When Sr3GeN3 (space group R-3) (fixed Ca3GeN3 cell) is calculated with M11, the calculated Eg (direct) is 5.125 eV.